PBEsol on HSE06 geometries run on diamond cubic Si (Fd-3m), Mg on Si's site, charge 0, spin 1, about C3v symmetry, nucleus: Si with 4 Si at 2.34 to 2.36 Å, 3.69 Å from the atom with the most spin, mean of 3 alike finished: ∫(ρ↑ − ρ↓) dV over the atom's Voronoi cell = 0.024 electrons